{"compound": "Ge2SiN4", "space_group": "I-42d, tetragonal", "system": "-1.5% biaxial strain in the (100) plane", "method": "r²SCAN", "volume [Å³/atom]": 11}
{"compound": "InSbSeTe2", "system": "sheet, +1.5% biaxial strain in its plane", "method": "GGA-PBE", "hole mass (harmonic mean over directions) [m_e]": 1.109, "energy relative to the unstrained cell [meV/atom]": 3.061, "mean in-plane stress, positive in tension [N/m]": 1.055}
{"compound": "HfMoN2 (hafnium molybdenum nitride)", "space_group": "P-3m1, trigonal", "method": "GGA-PBE", "remark": "doubtful", "mean Fermi velocity [10⁵ m/s]": 3.455}
{"compound": "ferroelectric LiTaO3", "method": "GGA-PBEsol", "lowest optical phonon at the zone centre (negative if imaginary) [cm⁻¹]": 140.6, "mean electronic relative permittivity": 5.189, "long-wavelength refractive index (mean over directions)": 2.278, "birefringence (extraordinary less ordinary index)": 0.033, "measured": "electronic permittivity 4.497 (single crystal, in the basal plane, 300 K, polarized infrared reflectivity), refractive index 2.175 (single crystal, at 589 nm), size of the birefringence 0.002 (stoichiometric, negative sign)"}
{"compound": "SnSSe", "space_group": "P3m1", "system": "P3m1 order with 10% unlike pairs", "method": "r2SCAN+D3(BJ)", "energy relative to the P3m1 order with 40% unlike pairs [meV/atom]": -1.513}
{"compound": "cubic BaSnO3", "system": "started as Pm-3m", "method": "GGA-PBEsol", "remark": "doubtful", "static permittivity": 21, "measured": "static permittivity 20 (perovskite, ceramic)"}
{"compound": "CdZn2P2", "space_group": "P-42m", "system": "at 5 GPa", "method": "GGA-PBEsol", "lattice constant a [Å]": 5.636, "lattice constant c [Å]": 5.773, "density [g/cm³]": 5.527, "mean distance to the nearest neighbour [Å]": 2.428, "shortest distance from Cd to its first shell of neighbours [Å]": 2.560, "longest distance from Cd to its first shell of neighbours [Å]": 2.886}
{"compound": "ZrTi3O8 (zirconium titanium oxide)", "space_group": "Cm, monoclinic", "system": "+3% biaxial strain in the (010) plane, other dimensions held", "method": "GGA-PBEsol", "mean distance to the nearest neighbour [Å]": 1.929, "shortest distance from Ti to its first shell of neighbours [Å]": 1.837, "longest distance from Ti to its first shell of neighbours [Å]": 2.260}
{"compound": "Cu3S2Se", "space_group": "P-6m2, hexagonal", "method": "SevenNet-l3i5 (machine-learned potential)", "volume [Å³/atom]": 18}
{"compound": "InGa4P5", "space_group": "I-4", "method": "GFN1-xTB (tight binding)", "elastic constant C44 [GPa]": 47.02, "Poisson's ratio (Hill average)": 0.281, "Vickers hardness (empirical estimate) [GPa]": 5.576, "longitudinal speed of sound in a polycrystal [km/s]": 5.526, "transverse speed of sound in a polycrystal [km/s]": 3.050, "elastic Debye temperature [K]": 356.1}
{"compound": "PbZrO2Se", "space_group": "P4/mmm", "system": "at 2.5 GPa", "method": "GGA-PBEsol", "lattice constant a [Å]": 4.120, "lattice constant c [Å]": 5.356, "density [g/cm³]": 7.477, "mean distance to the nearest neighbour [Å]": 2.354, "shortest distance from Se to its first shell of neighbours [Å]": 2.678, "longest distance from Se to its first shell of neighbours [Å]": 2.913}
{"compound": "smithsonite (ZnCO3)", "space_group": "R-3c", "system": "+1% biaxial strain in the (0001) plane", "method": "WC", "hole mass (harmonic mean over directions) [m_e]": 1.676, "energy relative to the unstrained cell [meV/atom]": 1.672, "mean in-plane stress, positive in tension [GPa]": 2.871}